1. CuS (F-43m, #216): DFT (PBEsol) ΔE_f -0.22 eV per atom; vs measured: CuS (hexagonal, P63/mmc): formation enthalpy = -53 kJ/mol
2. YAl3O6 (R-3, #148): MACE-MPA-0+D3(BJ) (machine-learned potential) G_VRH 94.50 GPa, Hill-averaged Young's modulus 239.6 GPa, elastic stiffness c11 367.5 GPa, elastic stiffness c12 115.4 GPa, elastic stiffness c13 71.00 GPa, elastic stiffness c33 309.4 GPa
3. InScAl2S6 (Cm, #8): MACE-MPA-0+D3(BJ) (machine-learned potential) G_VRH 25.44 GPa, Hill-averaged Young's modulus 67.04 GPa, isotropic Poisson ratio (VRH) 0.317, v_L (polycrystal) 5.366 km/s, aggregate shear-wave velocity V_S 2.775 km/s, elastic-constant Debye temperature T_D 338.4 K
4. RbKAl2Br8 (Cmmm, #65): rVV10 theoretical band gap 2.01 eV
5. Cd2HgSeTe2 (I-4m2, #119): Stillinger-Weber (force field) elastic stiffness c44 24.01 GPa, isotropic Poisson ratio (VRH) 0.305, v_L (polycrystal) 3.320 km/s, aggregate shear-wave velocity V_S 1.757 km/s, elastic-constant Debye temperature T_D 184.8 K
6. Al4P2AsSb (Pmm2), -2% biaxial strain in the (010) plane: GFN1-xTB (tight binding) min. optical phonon freq. at Γ (imag. as negative) -27.05 cm⁻¹
7. Li2BiNbS6 (R-3, #148): PET-OMat-S (machine-learned potential) average volume per atom 21.5 A^3/atom
8. Zn2SSe (P3m1, #156), P3m1 configuration, 38% heteroatomic pairs: PET-OMat-S (machine-learned potential) energy relative to the ordered P63mc structure -0.042 meV/atom